| Formula | System | Method | Remark | Base-10 logarithm of the forward reaction rate (s⁻¹ per vacant site) for the gaseous reactant at 1 Torr and 100 °C | Base-10 logarithm of the forward reaction rate (s⁻¹ per vacant site) for the gaseous reactant at 1 Torr and 200 °C | Base-10 logarithm of the forward reaction rate (s⁻¹ per vacant site) for the gaseous reactant at 1 Torr and 300 °C | Base-10 logarithm of the forward reaction rate (s⁻¹ per vacant site) for the gaseous reactant at 1 Torr and 400 °C | log10 k for the surface reaction of the adsorbed reactant (k in s⁻¹, 100 °C) | log10 k for the surface reaction of the adsorbed reactant (k in s⁻¹, 200 °C) |
|---|---|---|---|---|---|---|---|---|---|
| SiO₂(101) (α-cristobalite, 4.9 single silanols/nm²) | reaction O-AlH2(NEtMe2)* + NH3 → O-AlH(NH2)(NEtMe2)* + H2 (co-reactant's ligand exchange; following O-H* + AlH3(NEtMe2) → O-AlH2(NEtMe2)* + H2; the grafted Al is bonded to one O of the surface), A_cell = 1.63 nm² | transition-state theory on RPBE//r2SCAN+rVV10 | r2SCAN+rVV10 missed its lab check on barriers; a lower path may exist | -5.6 | -4.0 | -3.0 | -2.3 | 2.5 | 4.5 |